First-principles data

| Formula | Symmetry | Functional | Remark | Maximum zone-center phonon frequency (no LO-TO splitting) [cm⁻¹] |
|---|---|---|---|---|
| HfZrSbP | P-6m2 | DFT-HSE06 | without LO-TO splitting | 383 |
| Cd₄ZnGaN₂ | P-6m2, hexagonal | DFT-HSE06 | without LO-TO splitting | 358 |
| TiWMoCo | Imm2, orthorhombic | PET-OMat-S (machine-learned potential) | without LO-TO splitting | 274 |
| PtCuF₄ | Immm, orthorhombic | SevenNet-0 (machine-learned potential) | without LO-TO splitting | 552 |
| Sc4SnAsTe2 | P2/m | PET-OMat-S (machine-learned potential) | without LO-TO splitting | 228 |
| RuPt₄Ni₃ | I4/mmm, tetragonal | MACE-MPA-0 (machine-learned potential) | without LO-TO splitting | 215 |
| Zr₂IrGa₃ | R-3m, rhombohedral | PET-OMat-S (machine-learned potential) | without LO-TO splitting | 290 |
| PbNb₆O₁₆ | Amm2, orthorhombic | DFT-PBEsol | without LO-TO splitting | 855 |